Simulation summary

AM05 predicts that the (11-20) surface of TiS in P63/mmc (14.4 Å film) has a DOS within ~0.2 eV of E$_F$ of 0.771 states/eV per atom.
vdW-DF3-opt2 gives the A15 elemental chromium(001) surface (8.4 Å thick film) (remark: doubtful: it includes the strain energy of another functional's geometry) an E$_{surf}$ of 3.82 J/m^2. In experiments on Cr (bcc, Im-3m), the mean surface energy is 2.2 J/m².
DFT (PBEsol) gives orthorhombic Pd$_3$K$_2$Se$_4$ in Fmmm a bulk modulus B of 23 GPa.
AM05 gives orthorhombic VRb$_2$Cl$_3$F in Immm (remark: not the ground state) a magnetic moment of 0.43 μB/atom.
DFT (PBEsol) gives a Pt$_\text{Pd}$ center (next to 3 Ca and 6 In) in trigonal InPdCa in P31m (substituted fraction x = 1/9) a ΔE$_{sub}$ of -0.32 eV.
HSE12 predicts that the hexagonal Cu$_2$Ti(10$\bar{1}$0) surface in P6$_3$/mmc (12.5 Å thick film) (remark: doubtful: it includes the strain energy of another functional's geometry) has an E$_{surf}$ of 1.65 J/m^2.
OFR2 predicts that orthorhombic Zn$_3$AuSr$_4$ in Pmm2 has a DOS within ~0.4 eV of E$_F$ of 0.796 states/eV per atom.
PET-OMat-S (machine-learned potential) predicts that the (10$\bar{1}$1) surface of trigonal Na$_3$Bi (trisodium bismuthide) in P$\bar{3}$c1 (10.3 Å thick film) has an E$_{surf}$ of 0.36 J/m^2.
r2SCAN+rVV10 gives a Pb$_\text{Ge}$ center (site 2 of 6) in monoclinic Ge$_8$S$_3$Se$_3$Te$_2$ in Cm (substituted fraction x = 1/16) a unit cell dimension a of 9.131 Å, a length of lattice vector b of 7.712 Å, a lattice parameter c of 11.14 Å, a mean dopant–neighbour distance over the 3 closest atoms of 2.939 Å and a relative variation of the volume per atom of 1.900 %.
DFT (r2SCAN) gives tetragonal Rh$_3$Ti$_2$Mg in P4/mmm a DOS within ~0.4 eV of E$_F$ of 0.740 states/eV per atom.
DFT (PBEsol) gives tetragonal AgY$_4$Cd$_2$Mg in I4mm a DOS within ~0.4 eV of E$_F$ of 0.950 states/eV per atom and an E$_{mix}$ (ref. Mg$_3$Y$_4$Ag and Cd$_3$Y$_4$Ag, both P4/mmm) of 0.049 meV atom⁻¹.
DFT (r2SCAN) predicts that the hexagonal Rh$_3$W(10$\bar{1}$1) surface in P6$_3$/mmc (15.9 Å thick film) has an E$_{surf}$ of 3.06 J/m^2.